At the r2SCAN on HSE06 geometries level, carbon in an interstitial position in cubic gallium arsenide (charge 0, spin 1, about Cs symmetry, nucleus: Ga with 1 C at 1.97 Å and 3 As at 2.43 to 2.54 Å, 1.97 Å from the atom with the most spin, the higher in isotropic coupling's size of 2 such) (remark: the isotropic part lacks core polarization; in a test radical the isotropic part was over 25% off the all-electron value) shows a ⁶⁹Ga isotropic hyperfine coupling of 93.5 MHz and a ⁶⁹Ga anisotropic hyperfine parameter b (A∥ = a + 2b) of 3.86 MHz.